Q: What does r2SCAN+rVV10 give for the (110) Sc2S surface (space group P4/nmm, #129)?
A: The surface energy is 1.06 J/m2.

Q: What does r2SCAN+rVV10 give for the (10-11) Pd20Sb7 surface (space group R-3, #148)?
A: The surface energy is 1.57 J/m2.

Task: estimate the DFT (r2SCAN) result for the (120) ZnTiNb2O8 surface (space group P2, #3).
Answer: surface energy 1.10 J/m2

Task: estimate the DFT (r2SCAN) result for the (11-21) Hf6ON2 surface (space group P-31m, #162).
Answer: surface energy 1.80 J/m2

Q: What does DFT (r2SCAN) give for the (001) Fe7Ga surface (space group P4/mmm, #123)?
A: The surface energy is 2.02 J/m2.

Q: What does DFT (r2SCAN) give for the (110) B2 LuRh surface?
A: The surface energy is 1.63 J/m2.

Q: What does r2SCAN+rVV10 give for the (0001) Sb16Te3 surface (space group R-3m, #166)?
A: The surface energy is 0.22 J/m2.

Task: estimate the r2SCAN+rVV10 result for the (001) NaCu5Br12 surface (space group P-1, #2).
Answer: surface energy 0.12 J/m2

Task: estimate the DFT (r2SCAN) result for the (20-21) C6N16 surface (space group P6_3/m, #176).
Answer: surface energy 0.07 J/m2

Q: What does DFT (r2SCAN) give for the (101) PtGe2Si21O48 surface (space group C2, #5) (remark: may be polar)?
A: The surface energy is 1.33 J/m2.

Q: What does r2SCAN+rVV10 give for the (01-12) Bi3Se2 surface (space group R-3m, #166)?
A: The surface energy is 0.29 J/m2.

Task: estimate the DFT (r2SCAN) result for the (10-13) MnCu4In surface (space group P6_3mc, #186).
Answer: surface energy 1.51 J/m2

Q: What does r2SCAN+rVV10 give for the (021) Co2Ir surface (space group Cmcm, #63)?
A: The surface energy is 2.70 J/m2.

Q: What does DFT (r2SCAN) give for the (112) HfRhSi surface (space group Pnma, #62)?
A: The surface energy is 2.13 J/m2.

Task: estimate the DFT (r2SCAN) result for the (102) ZrCuSn2 surface (space group P4/nmm, #129).
Answer: surface energy 1.19 J/m2

Task: estimate the DFT (r2SCAN) result for the (11-20) Sr3CoN3 surface (space group P6_3/m, #176).
Answer: surface energy 0.83 J/m2

Task: estimate the DFT-PBEsol result for the (101) BeGa2S4 surface (space group I-42m, #121).
Answer: surface energy 0.68 J/m2

Task: estimate the r2SCAN+rVV10 result for the (001) Ag2Se surface (space group P2_12_12_1, #19).
Answer: surface energy 0.66 J/m2

Task: estimate the DFT (r2SCAN) result for the (101) Na4CuTeO6 surface (space group C2/c, #15).
Answer: surface energy 0.79 J/m2

Task: estimate the r2SCAN+rVV10 result for the (211) InAs2Te surface (space group P4/mmm, #123) (remark: perhaps lowered by a distortion).
Answer: surface energy 0.17 J/m2

Task: estimate the DFT (LDA) result for the (11-29) Ca2Al7 surface (space group R-3m, #166).
Answer: surface energy 0.96 J/m2

Q: What does DFT (r2SCAN) give for the (11-22) ZrGe2O6 surface (space group P-31m, #162)?
A: The surface energy is 1.46 J/m2.

Q: What does DFT (r2SCAN) give for the (103) TbRh2Si2 surface (space group I4/mmm, #139)?
A: The surface energy is 1.74 J/m2.

Q: What does r2SCAN+rVV10 give for the (101) C6H8N4S surface (space group P2_1/c, #14)?
A: The surface energy is 0.19 J/m2.